GaBP$_2$ (R3m, no. 160) by HSE06@PBE => calculated minimum vertical band gap 2.167 eV
(11-20) magnesium silicon nitride surface (P3m1, no. 156), 7.7 Å film by r2SCAN => surface energy γ 1.07 J m-2
PbGe$_2$Si$_9$C$_{12}$ (P3m1, no. 156) by PBEsol => hole eff. mass (directional harmonic avg.) 0.802 m0, ΔH$_{mix}$ relative to PbSi$_3$C$_4$ (P-43m) and GeSi$_3$C$_4$ (P-43m) 5.871 meV atom⁻¹
HfSnGe$_2$O$_8$ (Cm, no. 8) by PBE => mean nearest-neighbour (NN) distance of germanium for a coordination number of 6 1.933 Å
CuAlGe$_2$P$_4$ (I-4, no. 82), substitutional Sn on the Al site ($\mathrm{Sn_{Al}}$), 1 in 4 by PBE => cell length a 5.504 Å, unit-cell parameter c 10.86 Å, average distance from the dopant site to its 4 nearest neighbors 2.563 Å, change in average atomic volume 2.362 %
Hf$_2$CO (R-3m, no. 166) by revPBE => electronic density of states near the Fermi level (within about 0.4 eV) 0.267 states/eV per atom
BeZnO2 (P3m1), (11-20) surface, 7.4 Å film by PBE => surface energy γ 0.49 J m-2
ordered W$_{0.5}$Mo$_{0.5}$N (P6$_3$/mmc, no. 194), substitutional Ti on the W site ($\mathrm{Ti_{W}}$), 1 in 8 by PET-OMat-S (machine-learned potential) => substitution energy E$_{sub}$ -3.06 eV
Ti$_4$CN$_3$ (Pmmm, no. 47), neutral C-on-N antisite ($\mathrm{C_{N}}$) (site 1 of 2), 32-atom cell by LDA => average nearest-neighbor outward relaxation at the defect site -0.009 Å, maximum change in position of a host atom 0.020 Å
MgCd3, (0001) film, about 10 Å thick, with Sc for the outermost Mg by PBEsol (remark: doubtful) => electronic density of states near the Fermi level (within about 0.2 eV) 0.662 states/eV per atom
Ba$_2$YTi$_3$O$_8$ (barium yttrium titanium oxide) (P4/mmm, no. 123), neutral Ti vacancy ($\mathrm{V_{Ti}}$) (5-fold site), 28-atom cell by PBE => average nearest-neighbor outward relaxation at the defect site 0.173 Å, maximum change in position of a host atom 0.220 Å
Zr-Ta-Au compound ZrTa$_2$Au (Ama2, no. 40) by PET-MAD-S 1.6 (machine-learned potential) => incompressibility 146 GPa
chromium tantalate (Cmmm, no. 65), substitutional W on the Ta site ($\mathrm{W_{Ta}}$), 1 in 4 by PBE (remark: doubtful: it includes the strain energy of another functional's geometry) => substitution energy E$_{sub}$ 2.88 eV
(1 1 1) silicon surface, 15.8 Å film, hydrogen-capped by HSE06 => calculated minimum vertical band gap 2.381 eV [lab value: bulk Si (diamond, Fd-3m): smallest direct gap 3.4 eV (approximate)]
GaAl$_5$P$_6$ (gallium aluminum phosphide) (Pm, no. 6), substitutional S on the P site ($\mathrm{S_{P}}$) (site 6 of 6), 1 in 12 by AM05 (remark: doubtful) => net spin magnetic moment per cell 0.371 Bohr magnetons, maximum site-projected spin moment 0.033 Bohr magnetons
Na$_6$ZnSe$_3$S (P6$_3$mc, no. 186) by r2SCAN => calculated energy band gap 2.51 eV